DFT results

ordered AgIn$_{0.5}$Ga$_{0.5}$Se$_2$ (I-4) by r2SCAN+rVV10 -> elastic shear modulus 13 GPa, Young's modulus 37 GPa
Ta$_{31}$MnLi$_{32}$O$_{64}$ (P-6m2) by DFT (r2SCAN) -> enthalpy of formation -2.57 eV/atom
Pd$_6$FeLi$_5$ (Immm) by DFT (r2SCAN) -> K$_0$ 94 GPa
La7Tl3N2 (Cmmm) by DFT (r2SCAN) -> magnetic moment per atom 0.00 μB per atom
ordered Mg$_{1.5}$Cd$_{1.5}$Rh (P-62m), (11-21) slab by DFT (r2SCAN) -> specific surface energy 1.05 J m⁻²
Mg$_{32}$Si$_{15}$Bi (Im-3m) by r2SCANh -> calculated band gap 0.00 eV
K$_4$SeCl$_2$ (I4$_1$/amd) by r2SCAN+rVV10 -> magnetic moment per atom 0.00 μB per atom
MgY$_2$Ge$_2$ (Cmmm), (111) slab by DFT (r2SCAN) -> work function Φ 3.75 eV
Nb$_7$RuLi$_{24}$O$_{32}$ (R3m) by DFT (r2SCAN) (remark: the magnetic order is undecided) -> maximum local moment m$_{max}$ 1.48 μB, saturation magnetisation μ_0M_s 0.06 T, E(lowest non-FM order) − E(FM) 0.0 meV per magnetic atom
SnNi$_9$Sr$_2$ (Cmmm) by DFT (r2SCAN) (remark: the magnetic order is undecided) -> magnetic moment per atom 0.25 μB per atom
Bi$_2$SnZn (I-42d), (105) slab by r2SCAN+rVV10 -> specific surface energy 0.60 J m⁻²
W15IrC16 (Fmm2) by DFT (r2SCAN) -> V/N 10.4 Å³/atom
L12 Rh$_3$Ta by DFT (r2SCAN) -> elastic shear modulus 165 GPa, Young's modulus 416 GPa
Mg$_4$BaGe$_2$ (P4$_2$/mnm) by DFT-PBEsol -> elastic shear modulus 30 GPa, Young's modulus 74 GPa
AgKP$_2$O$_6$ (P2$_1$/c), neutral O vacancy defect by hybrid DFT (HSE06) -> change in total cell magnetization due to one vacancy 0.00 μB
Mg2ZnTe3 (Cmc21) by DFT (r2SCAN) -> V/N 32.0 Å³/atom
Zn$_2$CuCa$_2$P$_3$ (P6$_3$/mmc) by HSE06 with spin-orbit coupling where it matters, averaged at 300 K, over all directions -> average hole effective mass (HSE06) 0.34 m_e
BeMgSe$_2$ (I-42d), Li substitutional on Be by r2SCAN, against HSE06's band edges -> ionisation energy of the defect's deepest level with respect to the closer band edge 0.77 eV, dopant acceptor level above the VBM 0.77 eV
GdNa$_2$KBr$_6$ (R3) by r2SCAN+rVV10 -> elastic shear modulus 7 GPa, Young's modulus 18 GPa
Cs2MnCl6 (Fm-3m) by r2SCAN+U+rVV10 -> magnetic moment per atom 0.00 μB per atom
Co$_4$Mn$_3$Ge (I4/mmm), double counting: fixed, kelvin: 600 by r2SCAN+DMFT at 600 K with a fixed double counting -> relative DMFT spectral weight of the magnetic ions at the poorer gap edge (taken as 0 for no gap or a gap set by a wide band) 0.00 %
AgLaSi$_2$ (Cmcm) by DFT-PBEsol -> magnetic moment per atom 0.00 μB per atom
InTi$_4$N (C2/m), (20-1) slab by DFT (r2SCAN) -> work function Φ 4.25 eV
ZnIn2SnAs4 (I-42m), (110) surface by r2SCAN+rVV10 -> specific surface energy 0.74 J m⁻²